Within r2SCAN, CaCo3CuB (P6/mmm) (-0.75% biaxial strain in the (0001) plane) is found to have a magnetic moment per atom of 0.46 μB per atom.

Ni4Au3 (C2/m) was studied in r2SCAN, where its magnetic moment per atom equals 0.37 μB per atom.

SnFeMn (Pnma) ((001) biaxial strain, ε = -3.6%) was studied in r2SCAN, where its magnetic moment per atom equals 1.85 μB per atom.

Within PBEsol+SOC, MnTe (F-43m) ((111) biaxial strain, ε = -0.75%) is found to have a magnetic moment per atom of 2.42 μB per atom.

Within MS-PBEl, FeMoSrP2 (I-4m2) is found to have a magnetic moment per atom of 0.51 μB per atom.

TiBrI2 (Ama2) (+3% uniaxial strain along [010]) was studied in rVV10 (remark: doubtful: the k-mesh, or the interpolation on it, may be too coarse), where its magnetic moment per atom equals 0.04 μB per atom.

Within PBEsol, Fe4Pt3Co (C2/m) is found to have a magnetic moment per atom of 1.69 μB per atom.

Within LDA, Co3MnHf2 (R-3m) ((0001) biaxial strain, ε = -0.5%) is found to have a magnetic moment per atom of 0.30 μB per atom.